- PdAuCu3 [C2/c]: WC density of states within about 0.2 eV of the Fermi level 0.303 states/eV per atom
- Zn3Al3Ga2 [R-3m]: HISS (remark: doubtful: it relaxed to a cell whose proportions differ from the given one's by over 8%) elastic Debye temperature 375.3 K
- Sc3InAl4N8 [Pm], oxygen-for-nitrogen substitution (ON) (site 3 of 8), 6.25% O: DFT-r2SCAN net spin moment of the cell 0.960 μB, largest spin moment on one atom 0.106 μB
- CaMgAgGa [F-43m]: DFT-HSE06 calculated band gap 0.00 eV
- Ag4Cu3 [I4mm], neutral missing silver atom (VAg) (next to 8 Ag and 5 Cu), 35-atom cell, Ag-rich: SevenNet-l3i5 (machine-learned potential) defect formation energy 0.96 eV
- HfInSe2 [R3m], (11-20) surface, 5.4 Å film: DFT (LDA) calculated band gap 0.00 eV
- GaSb(100) surface [I-4m2], 5.5 Å film: DFT-PBEsol (remark: doubtful) density of states within about 0.2 eV of the Fermi level 0.368 states/eV per atom
- RuNiCuAl2(110) surface [I4mm], 4.2 Å film: DFT-r2SCAN work function 4.84 eV
- MgGa2GeN4 [I-42m]: PET-OMat-S (machine-learned potential) volume 11.9 Å³ per atom
- Ti2Ge [I4/mcm], (101) surface, 11.7 Å film: DFT-PBEsol density of states within about 0.2 eV of the Fermi level 0.798 states/eV per atom
- SrIn2Ge2O8 [P-3]: DFT-PBEsol mean electron mass 0.38 electron masses
- Mo5Ge3C [P6_3/mcm], tungsten-for-molybdenum substitution (WMo) (8-fold site), 1 in 20: HISS density of states within about 0.4 eV of the Fermi level 0.474 states/eV per atom
- Cd6SSe4Te(100) surface [C2], 12.9 Å film: DFT (LDA) calculated band gap 1.04 eV
- La2YScO6 [P-6m2]: MACE-MPA-0+D3(BJ) (machine-learned potential) elastic Debye temperature 348.2 K
- double perovskite Y2CoMnO6: DFT-HSE06 net moment 0.60 μB per atom
- SrHOI [P63mc], (11-20) surface, 6.3 Å film: r²SCAN+D4 ionization potential 6.04 eV
- TaPt(110) surface [Pmma], 9.5 Å film: DFT-HSE06 (remark: doubtful: it includes the strain energy of another functional's geometry) surface energy 2.59 J/m²
- BeGePAs [Cc], antimony-for-phosphorus substitution (SbP), 1 in 8: r²SCAN+D3(BJ) substitution energy 1.16 eV
- BaMg4Pd [Pmma], neutral Pd vacancy, 24-atom cell, from the pure elements: DFT-HSE06 (remark: doubtful: it includes the strain energy of another functional's geometry) defect formation energy 2.33 eV
- Ti2Mo5 [R-3m]: DFT-HSE06 (remark: doubtful: it includes the strain energy of another functional's geometry) energy of formation -0.10 eV per atom
- AgInHfS3 [Cmcm]: PET-OMat-S (machine-learned potential) (remark: without LO-TO splitting) top optical phonon 360 cm⁻¹
- CV2 [P-3m1], fluorine-for-carbon substitution (F_C), 1 in 9: SCAN+rVV10 (remark: doubtful: it includes the strain energy of another functional's geometry) substitution energy -0.22 eV
- NbW2MoS8 [Imm2], neutral Mo-on-W antisite, 24-atom cell: r²SCAN+D3(BJ) mean outward shift of the defect site's first shell of neighbours 0.003 Å, largest shift of a host atom 0.007 Å
- Ti3Mo3Ru7 [R3m], tungsten-for-molybdenum substitution (WMo) (next to 4 Mo and 12 Ru), 1 in 12: DFT (LDA) density of states within about 0.4 eV of the Fermi level 1.190 states/eV per atom
- Hg2SiS4 [I-42m]: PET-OMat-S (machine-learned potential) volume 25.8 Å³ per atom
- Lu2O2Se(11-20) surface [P-3m1], 3.7 Å film: DFT-HSE06 calculated smallest direct gap 3.147 eV
- FeOs3In12 [Amm2]: rSCAN hole mass (harmonic mean over directions) 0.753 m_e, median energy of the optical transitions 2.787 eV
- Mo2CrRuN4 [P-3m1]: DFT-PBEsol lattice constant a 2.811 Å, lattice constant c 10.89 Å, density 8.930 g/cm³, mean distance to the nearest neighbour 2.093 Å, shortest distance between two atoms 2.054 Å
- Sc3RhAl3Si2 [P-62m], zinc-for-aluminum substitution (ZnAl), 1 in 9: r²SCAN+SOC density of states within about 0.4 eV of the Fermi level 0.302 states/eV per atom
- MgI2 [R-3m], freestanding sheet, 1 layer: HISS calculated band gap 5.07 eV
- ScZrIrAg(110) surface [F-43m], 7.0 Å film: optB88-vdW work function 4.10 eV
- MgCd4Zn3S8 [Cm], neutral missing sulfur atom (VS) (site 5 of 8), 32-atom cell, from the pure elements: PET-OMat-S+D3(BJ) (machine-learned potential) defect formation energy 3.24 eV